DFT results

DFT (PBEsol) predicts that Ni₅In₃ in Cmmm (+1.6% equibiaxial strain in (010)) has a cell volume per atom of 13.9 Å^3/atom.